Computed values

We ran PBEsol on In6IrO12 (R-3) (uniaxial strain ε = -0.5% along [0001]) and found that its elastic strain energy is 0.207 meV/atom and its stress along the uniaxial loading direction (positive for tension) is -0.904 GPa.

When PtNi4Co3 (P2/m) is calculated with PET-OMat-S (machine-learned potential), the incompressibility is 186 GPa.

When ScHf3Ge4Sb4 (Pmm2) is calculated with r2SCAN, the computed band gap is 0.0 eV.

We ran MACE-MPA-0 (machine-learned potential) on CuTiSiP (P4/nmm) and found that its average volume per atom is 14 Å3/atom.

We ran HSE06 on CaTiF6 (Fm-3m) and found that its computed lowest direct bandgap is 7.072 eV.

We ran HSE06 on Zn4Cd3SSe6 (Cm) and found that its computed band gap is 1.9 eV.

We ran MACE-MPA-0 (machine-learned potential) on Mg3Cd3Se2Te4 (Cm) (remark: without LO-TO splitting) and found that its highest-frequency Γ mode without LO–TO splitting is 265 1/cm.

We ran PBEsol on Ba2As2O7 (C2/m) (remark: doubtful) and found that its directionally averaged hole effective mass (harmonic mean) is 3.093 m_e.

We ran PBEsol+DMFT on CoIr2Mn4 (R-3m) and found that its highest long-lived on-site d-electron moment in the paramagnetic (PM) phase is 3.853 Bohr magnetons and its highest instantaneous on-site magnetic moment of the d electrons is 3.978 Bohr magnetons.

We ran r2SCAN on MgAg2MnO4 (P2/m) and found that its formation energy from the elements is -1.6 eV/atom.

We ran MACE-MPA-0 (machine-learned potential) on Sc2GeS (P3m1) and found that its Hill-averaged shear modulus GH is 35.97 GPa, its Young's modulus E in the Hill approximation is 93.69 GPa, its elastic modulus C11 is 97.96 GPa, its elastic modulus C12 is 55.82 GPa, its elastic modulus C13 is 69.05 GPa and its elastic modulus C33 is 151.2 GPa.

We ran LDA on Li5PS (P4/mmm) and found that its formation energy from the elements is -1.0 eV/atom.